Computed values

Within HSE06, a neutral Li interstitial (Li_i) in LiInP2O7 (lithium indium diphosphate) [P2_1] (44-atom cell, from the pure elements) is found to have a defect formation enthalpy ΔHf of -0.4 eV.

Within r²SCAN-L, a neutral Ba vacancy (V_Ba) in Ba2Mg6Ge3 [P31m] (33-atom cell, from the pure elements) (remark: doubtful: it includes the strain energy of another functional's geometry) is found to have a defect formation enthalpy ΔHf of 2.9 eV.

Within r²SCAN+SOC, a neutral Sc-on-Sn antisite defect (Sc_Sn) in Sc2SnAs [R-3m] (28-atom cell, from the pure elements) is found to have a defect formation enthalpy ΔHf of 2.1 eV.

Within PBEsol, a neutral O interstitial in Sc4As3Se [Pm-3m] (32-atom cell, from the pure elements) is found to have a defect formation enthalpy ΔHf of -2.0 eV.

Within r²SCAN, a neutral C vacancy (V_C) in TiTaCN [R3m] (28-atom cell, from the pure elements) is found to have a defect formation enthalpy ΔHf of 1.6 eV.

A neutral Pd vacancy (V_Pd) (8-fold site) in Pd5Al3 [P6_3/mcm] (32-atom cell, Al-rich) was studied in PBEsol, where its defect formation enthalpy ΔHf equals 0.3 eV.

Neutral F in an interstitial position (F_i) in ordered ZrW0.5Mo0.5S4 [Pmm2] (24-atom cell, from the pure elements) was studied in r²SCAN+D3(BJ) (remark: doubtful: the cell, or its vacuum, may be too small for this result), where its defect formation enthalpy ΔHf equals -1.6 eV.

A neutral Ge-on-Sn antisite defect (Ge_Sn) (4-fold site) in ordered Sn1.5GeSi0.5N4 [Cm] (28-atom cell, from the pure elements) was studied in rMS-RPBEl (remark: doubtful: it includes the strain energy of another functional's geometry), where its defect formation enthalpy ΔHf equals -0.6 eV.

A neutral Zn vacancy (V_Zn) in ScZnIn2 [Cmcm] (32-atom cell, from the pure elements) was studied in r²SCAN+SOC (remark: doubtful: it includes the strain energy of another functional's geometry), where its defect formation enthalpy ΔHf equals 0.6 eV.

Within r²SCAN, a neutral Al vacancy (V_Al) (site 1 of 2) in HfZr2Rh2NiAl3 [Cm] (27-atom cell, from the pure elements) is found to have a defect formation enthalpy ΔHf of 2.8 eV.

Within MACE-MPA-0 (machine-learned potential), a neutral Cu vacancy (V_Cu) in ZrCu4Zn [F-43m] (24-atom cell, from the pure elements) is found to have a defect formation enthalpy ΔHf of 0.9 eV.

A neutral Co vacancy (site 3 of 4) in Co2GeSi [R3] (32-atom cell, from the pure elements) was studied in SCAN+rVV10 (remark: doubtful: it includes the strain energy of another functional's geometry), where its defect formation enthalpy ΔHf equals 1.2 eV.

Within r²SCAN+rVV10, a neutral Li vacancy (V_Li) (9-fold site) in Li14P2N6O3 [P-3] (25-atom cell, from the pure elements) (remark: doubtful: it includes the strain energy of another functional's geometry) is found to have a defect formation enthalpy ΔHf of 2.3 eV.

Within LDA, a neutral O vacancy (V_O) (site 1 of 6) in MgZnSn3O8 [Cm] (26-atom cell, from the pure elements) (remark: doubtful: it includes the strain energy of another functional's geometry) is found to have a defect formation enthalpy ΔHf of 4.2 eV.

Within r²SCAN, a neutral O vacancy (site 7 of 8) in Sc2GeO5 [C2/c] (48-atom cell, from the pure elements) is found to have a defect formation enthalpy ΔHf of 7.0 eV.

A neutral Cu vacancy in IrCu2Al3 [P4/mmm] (24-atom cell, from the pure elements) was studied in r²SCAN+SOC, where its defect formation enthalpy ΔHf equals 0.2 eV.